DFT-PBEsol run on PdSe2 in Pa-3, cubic (remark: doubtful: it includes the strain energy of another functional's geometry) finished: formation energy = -0.27 eV/atom
DFT (LDA) run on NaTiAsCl in R3m, rhombohedral finished: formation energy = -1.00 eV/atom
vdW-DF-cx run on rock-salt LuBi in Fm-3m finished: formation energy = -0.77 eV/atom
DFT (LDA) run on Sc3InN4 in R-3m, rhombohedral (remark: doubtful: it includes the strain energy of another functional's geometry) finished: formation energy = -1.70 eV/atom
DFT-PBEsol run on Ga3Sb2P in Imm2 finished: formation energy = -0.18 eV/atom
DFT-r2SCAN run on ZrGe2Si3O12 in P1, triclinic finished: formation energy = -2.65 eV/atom
MACE-MPA-0 (machine-learned potential) run on SnC3Si20 in P3m1, trigonal finished: formation energy = 0.22 eV/atom
DFT-PBE run on Mg2SSe in R3m, rhombohedral finished: formation energy = -1.33 eV/atom
DFT-PBE run on W2MoSi6 in C222, orthorhombic finished: formation energy = -0.34 eV/atom
PBE+D3(BJ) run on InAlN2 in Cm, monoclinic finished: formation energy = -0.78 eV/atom
DFT-r2SCAN run on HfGeSi4N8 in I-4, tetragonal (remark: doubtful: it includes the strain energy of another functional's geometry) finished: formation energy = -1.07 eV/atom
MACE-MPA-0+D3(BJ) (machine-learned potential) run on BaSrTi2O6 in Fm-3m, cubic finished: formation energy = -3.35 eV/atom